Computed values

[DFT-HSE06] GeS2 [I-42d], S on Ge's site: (+2/+1) CTL above the VBM = 0.66 eV, (+2/+1) CTL below the CBM = 3.04 eV, (+1/0) CTL above the VBM = 1.18 eV, (+1/0) CTL below the CBM = 2.52 eV, (0/-1) CTL above the VBM = 2.25 eV, (0/-1) CTL below the CBM = 1.45 eV
[DD-RSH-CAM] petedunnite (CaZnSi2O6), Zn-site Li (remark: further charges may be stable): (0/-1) CTL above the VBM = 2.39 eV, (0/-1) CTL below the CBM = 5.93 eV